Computed values

Formula & Space group & Case & Theory & Substitution energy [eV] \\
\hline
γ-GaSe & R3m & Zn substituting for Se (site 2 of 2), 1 in 14 & r2SCAN+D3(BJ) & 3.70 \\